When P incorporated on the C sublattice adjacent to Be incorporated on the Si sublattice in 4H-SiC (4H polytype, charge 0, spin 1/2, on the hexagonal site of Si and the quasi-cubic site of C, about C1 symmetry, nucleus: Si with 4 C at 1.86 to 1.90 Å, 4.56 Å from the atom with the most spin) is calculated with HSE (remark: the isotropic part lacks core polarization), the eigenvalue of A(²⁹Si) closest to zero is -6.55 MHz, the middle principal silicon-29 HFC value by magnitude is -6.87 MHz and the ²⁹Si A-tensor eigenvalue of greatest magnitude is -15.4 MHz.